Compound & Case & Method & Remark & Result \\
\hline
bare W(100) & one impact of a neutral 8 eV He atom, incident along the normal, on a line that passes 1.21 Å from W at the top and 1.58 Å from W at the top, slab at 0 K, depths below the host's highest atom, negative above it & r²SCAN molecular dynamics & one trajectory, not a mean & slab KE at t = 92.9 fs 0.26 eV \\
ML MoS₂ & one impact of a neutral 75 eV Ar atom, θ_i = 0° from the normal, aim point 0.1 Å off the center of the widest top-layer gap, impact parameter b = 1.73 Å (top S) and 1.87 Å (top S), T_slab = 0 K, depth = 0 at the topmost host atom, positive downward & r²SCAN molecular dynamics & one trajectory, not a mean & slab KE at t = 354.3 fs 8.72 eV \\